C$_{5}$H$_{10}$CdN$_{4}$O$_{4}$S$_{2}$ (#19) (at 2 gigapascals) was studied in r²SCAN+D4, where its electron effective mass m* equals 3.11 m₀.
Ag2ZnSiS4 (Pc) (+1.5% uniaxial strain along [001]) was studied in r2SCAN, where its electron effective mass m* equals 0.22 m₀.
Within r2SCAN, zinc-blende BeS (F-43m) (+1% biaxial strain in the (001) plane) is found to have an electron effective mass m* of 0.37 m₀.
C$_{4}$H$_{10}$N$_{4}$O$_{2}$ (#14) was studied in r²SCAN+D3(BJ)-ATM, where its electron effective mass m* equals 2.63 m₀.
Sr$_{2}$PI (#166) was studied in r2SCAN, where its electron effective mass m* equals 0.45 m₀.
Within OFR2, YInCO (P63mc) is found to have an electron effective mass m* of 0.27 m₀.
Within WC, CsRbSb2O5 (P1) is found to have an electron effective mass m* of 2.01 m₀.
Within HSE06+D3, SnH$_{3}$Cl (#36) (at 1 gigapascals) is found to have an electron effective mass m* of 0.46 m₀.
Within TASK, AsS (C2/c) (remark: doubtful) is found to have an electron effective mass m* of 1.11 m₀.
Within HSE06+D3, C6H5BrN2 (P-1) (at 2 GPa) (remark: doubtful) is found to have an electron effective mass m* of 3.75 m₀.
Within r2SCAN, La$_{2}$AgAuO$_{4}$ (lanthanum silver gold oxide) (#2) (under uniaxial strain of +1% in the [010] direction) is found to have an electron effective mass m* of 0.62 m₀.
Within LAK, La4SeS3O4 (Cm) (at 6 GPa) (remark: doubtful) is found to have an electron effective mass m* of 0.59 m₀.
Within r2SCAN, FrCrTe2 (R-3m) is found to have an electron effective mass m* of 0.26 m₀.
Sn$_{2}$PtS$_{6}$ (tin platinum sulfide) (#164) was studied in LDA, where its electron effective mass m* equals 0.43 m₀.
AuGdOSe (#129) was studied in PBEsol, where its electron effective mass m* equals 0.12 m₀.
Al$_{4}$In$_{2}$P$_{3}$As$_{3}$ (#156) was studied in r2SCAN, where its electron effective mass m* equals 0.36 m₀.